First-principles data

Crystal	Space group	Case	Functional	Remark	Result
palladium silicide (Pd2Si)	P-62m	Si-site vacancy, Wyckoff site with 1 equivalent positions per conventional cell, point symmetry -62m	RPBE + dilute-defect thermodynamics with r2SCAN vibrations	the same calculation in r2SCAN missed its lab check on diffusion in compounds; the vibrations may not be converged with the k-points; the crystal distorts easily, so it may depend on the cell; may be far off, as the crystal is nearly unstable	log10 ceq (per lattice site) at 400 °C, stoichiometric composition -12.2; log10 ceq (per lattice site) at 400 °C, Pd-rich by 0.2 at.% -7.0; log10 ceq (per lattice site) at 400 °C, Si-rich by 0.2 at.% -18.3
Ni-Al compound Ni5Al3	Cmmm	Al-site vacancy, Wyckoff multiplicity 4, site symmetry m2m, a < b	r2SCAN + dilute-defect thermodynamics with r2SCAN vibrations	this method missed its lab check on diffusion in compounds	log10 ceq (per lattice site) at 400 °C, stoichiometric composition -14.6; log10 ceq (per lattice site) at 400 °C, Al-rich by 0.2 at.% -15.3; log10 ceq (per lattice site) at 400 °C, Ni-rich by 0.2 at.% -13.8
titanium silicide (TiSi2)	Fddd	Si-site vacancy, a < b < c axis setting	RPBE + dilute-defect thermodynamics with r2SCAN vibrations	the same calculation in r2SCAN missed its lab check on diffusion in compounds	log10 ceq (per lattice site) at 400 °C, stoichiometric composition -15.8; log10 ceq (per lattice site) at 400 °C, Si-rich by 0.2 at.% -20.8; log10 ceq (per lattice site) at 400 °C, Ti-rich by 0.2 at.% -11.4
tungsten silicide (W5Si3)	I4/mcm	W_Si–Si_i complex, lowest-energy configuration found	PBEsol + dilute-defect thermodynamics with r2SCAN vibrations	not checked against measurements	log10 ceq (per lattice site) at 400 °C, stoichiometric composition -35.6; log10 ceq (per lattice site) at 400 °C, Si-rich by 0.2 at.% -37.8; log10 ceq (per lattice site) at 400 °C, W-rich by 0.2 at.% -34.4
cobalt silicide (CoSi)	P2_13	Co self-interstitial, interstitial void site, not a split interstitial, lowest-energy configuration found	RPBE + dilute-defect thermodynamics with r2SCAN vibrations	not checked against measurements; the vibrations' electronic state is unsure	log10 ceq (per lattice site) at 400 °C, stoichiometric composition -28.0; log10 ceq (per lattice site) at 400 °C, Co-rich by 0.2 at.% -25.2; log10 ceq (per lattice site) at 400 °C, Si-rich by 0.2 at.% -33.6
Ru-Al compound RuAl	Pm-3m	Al-on-Ru antisite	RPBE + dilute-defect thermodynamics with r2SCAN vibrations	not checked against measurements; uses lower magnetic states in which it wasn't relaxed	log10 ceq (per lattice site) at 400 °C, stoichiometric composition -7.4; log10 ceq (per lattice site) at 400 °C, Al-rich by 0.2 at.% -2.7; log10 ceq (per lattice site) at 400 °C, Ru-rich by 0.2 at.% -12.0
Al-Re compound Al6Re	Cmcm	Re-on-Al antisite, 8-fold Wyckoff position with site symmetry 2..	RPBE + dilute-defect thermodynamics with r2SCAN vibrations	not checked against measurements	log10 ceq (per lattice site) at 400 °C, stoichiometric composition -15.8; log10 ceq (per lattice site) at 400 °C, Al-rich by 0.2 at.% -22.7; log10 ceq (per lattice site) at 400 °C, Re-rich by 0.2 at.% -6.3
Re2Al	I4/mmm	Al on Re's site	PBEsol + dilute-defect thermodynamics with r2SCAN vibrations	not checked against measurements	log10 ceq (per lattice site) at 400 °C, stoichiometric composition -10.1; log10 ceq (per lattice site) at 400 °C, Al-rich by 0.2 at.% -2.7; log10 ceq (per lattice site) at 400 °C, Re-rich by 0.2 at.% -17.6
Cu-Al compound Cu2Al3	P-3m1	Al-on-Cu antisite	PBEsol + dilute-defect thermodynamics with r2SCAN vibrations	not checked against measurements	log10 ceq (per lattice site) at 400 °C, stoichiometric composition -8.8; log10 ceq (per lattice site) at 400 °C, Al-rich by 0.2 at.% -8.7; log10 ceq (per lattice site) at 400 °C, Cu-rich by 0.2 at.% -8.8
Al-Zr compound Al3Zr	I4/mmm	Zr-site vacancy, D0₂₃ structure	PBEsol + dilute-defect thermodynamics with r2SCAN vibrations	the same calculation in r2SCAN missed its lab check on diffusion in compounds	log10 ceq (per lattice site) at 400 °C, stoichiometric composition -11.5; log10 ceq (per lattice site) at 400 °C, Al-rich by 0.2 at.% -3.9; log10 ceq (per lattice site) at 400 °C, Zr-rich by 0.2 at.% -18.1
Al-Ca compound Al4Ca	I4/mmm	Al-site vacancy, site symmetry -4m2, multiplicity 4	PBEsol + dilute-defect thermodynamics with r2SCAN vibrations	the same calculation in r2SCAN missed its lab check on diffusion in compounds	log10 ceq (per lattice site) at 400 °C, stoichiometric composition -4.3; log10 ceq (per lattice site) at 400 °C, Al-rich by 0.2 at.% -4.7; log10 ceq (per lattice site) at 400 °C, Ca-rich by 0.2 at.% -2.1
Pt-Al compound PtAl2	Fm-3m	Al self-interstitial, interstitial void site, not a split interstitial, lowest-energy configuration found	RPBE + dilute-defect thermodynamics with r2SCAN vibrations	not checked against measurements	log10 ceq (per lattice site) at 400 °C, stoichiometric composition -4.9; log10 ceq (per lattice site) at 400 °C, Al-rich by 0.2 at.% -2.7; log10 ceq (per lattice site) at 400 °C, Pt-rich by 0.2 at.% -6.2
Al-Li compound Al3Li	Pm-3m	Al_Li–Li_i complex, lowest-energy configuration found	r2SCAN + dilute-defect thermodynamics with r2SCAN vibrations	not checked against measurements	log10 ceq (per lattice site) at 400 °C, stoichiometric composition -15.4; log10 ceq (per lattice site) at 400 °C, Al-rich by 0.2 at.% -15.4; log10 ceq (per lattice site) at 400 °C, Li-rich by 0.2 at.% -15.4
LuSi	Cmcm	interstitial Lu, in an open site, not as a dumbbell, lowest such form found	RPBE + dilute-defect thermodynamics with r2SCAN vibrations	not checked against measurements	log10 ceq (per lattice site) at 400 °C, stoichiometric composition -48.3; log10 ceq (per lattice site) at 400 °C, Lu-rich by 0.2 at.% -37.5; log10 ceq (per lattice site) at 400 °C, Si-rich by 0.2 at.% -55.2
OsSi	Pm-3m	interstitial Si, in an open site, not as a dumbbell, lowest such form found	r2SCAN + dilute-defect thermodynamics with r2SCAN vibrations	not checked against measurements; uses lower magnetic states in which it wasn't relaxed	log10 ceq (per lattice site) at 400 °C, stoichiometric composition -49.1; log10 ceq (per lattice site) at 400 °C, Os-rich by 0.2 at.% -53.2; log10 ceq (per lattice site) at 400 °C, Si-rich by 0.2 at.% -45.0
Zr3Al	Pm-3m	Al vacancy	RPBE + dilute-defect thermodynamics with r2SCAN vibrations	the same calculation in r2SCAN missed its lab check on diffusion in compounds	log10 ceq (per lattice site) at 400 °C, stoichiometric composition -16.4; log10 ceq (per lattice site) at 400 °C, Al-rich by 0.2 at.% -18.2; log10 ceq (per lattice site) at 400 °C, Zr-rich by 0.2 at.% -14.6
Ni2Al3	P-3m1	Ni on Al's site, site of multiplicity 1 and symmetry -3m.	r2SCAN + dilute-defect thermodynamics with r2SCAN vibrations	not checked against measurements	log10 ceq (per lattice site) at 400 °C, stoichiometric composition -20.7; log10 ceq (per lattice site) at 400 °C, Al-rich by 0.2 at.% -22.6; log10 ceq (per lattice site) at 400 °C, Ni-rich by 0.2 at.% -17.8
Al3Ta	I4/mmm	Al vacancy, site of multiplicity 4 and symmetry -4m2, D022 structure	PBEsol + dilute-defect thermodynamics with r2SCAN vibrations	the same calculation in r2SCAN missed its lab check on diffusion in compounds	log10 ceq (per lattice site) at 400 °C, stoichiometric composition -15.1; log10 ceq (per lattice site) at 400 °C, Al-rich by 0.2 at.% -17.3; log10 ceq (per lattice site) at 400 °C, Ta-rich by 0.2 at.% -13.5
Os2Al3	I4/mmm	Al on Os's site	PBEsol + dilute-defect thermodynamics with r2SCAN vibrations	not checked against measurements; uses lower magnetic states in which it wasn't relaxed	log10 ceq (per lattice site) at 400 °C, stoichiometric composition -11.0; log10 ceq (per lattice site) at 400 °C, Al-rich by 0.2 at.% -2.7; log10 ceq (per lattice site) at 400 °C, Os-rich by 0.2 at.% -19.4
Pd2Al3	P-3m1	Pd on Al's site, site of multiplicity 1 and symmetry -3m.	PBEsol + dilute-defect thermodynamics with r2SCAN vibrations	not checked against measurements	log10 ceq (per lattice site) at 400 °C, stoichiometric composition -20.2; log10 ceq (per lattice site) at 400 °C, Al-rich by 0.2 at.% -21.2; log10 ceq (per lattice site) at 400 °C, Pd-rich by 0.2 at.% -19.3
nickel silicide (Ni3Si)	Pm-3m	Si-on-Ni antisite	r2SCAN + dilute-defect thermodynamics with r2SCAN vibrations	not checked against measurements; uses lower magnetic states in which it wasn't relaxed	log10 ceq (per lattice site) at 400 °C, stoichiometric composition -7.0; log10 ceq (per lattice site) at 400 °C, Ni-rich by 0.2 at.% -11.3; log10 ceq (per lattice site) at 400 °C, Si-rich by 0.2 at.% -2.7
niobium silicide (NbSi2)	P6_222	Nb self-interstitial, (Nb-Si)_Si dumbbell interstitial, roughly ∥ ⟨2-12⟩	r2SCAN + dilute-defect thermodynamics with r2SCAN vibrations	not checked against measurements	log10 ceq (per lattice site) at 400 °C, stoichiometric composition -41.0; log10 ceq (per lattice site) at 400 °C, Nb-rich by 0.2 at.% -26.4; log10 ceq (per lattice site) at 400 °C, Si-rich by 0.2 at.% -54.8
Cu-Al compound Cu3Al	Pmmn	Al self-interstitial, hollow-site interstitial rather than dumbbell, minimum-energy such site found, lattice a < b	PBEsol + dilute-defect thermodynamics with r2SCAN vibrations	not checked against measurements	log10 ceq (per lattice site) at 400 °C, stoichiometric composition -24.9; log10 ceq (per lattice site) at 400 °C, Al-rich by 0.2 at.% -24.5; log10 ceq (per lattice site) at 400 °C, Cu-rich by 0.2 at.% -25.3
Cu-Al compound CuAl	C2/m	Cu-on-Al antisite, multiplicity 2, point symmetry C_2h, lattice angle β = 125°	PBEsol + dilute-defect thermodynamics with r2SCAN vibrations	not checked against measurements	log10 ceq (per lattice site) at 400 °C, stoichiometric composition -3.7; log10 ceq (per lattice site) at 400 °C, Al-rich by 0.2 at.% -4.9; log10 ceq (per lattice site) at 400 °C, Cu-rich by 0.2 at.% -2.7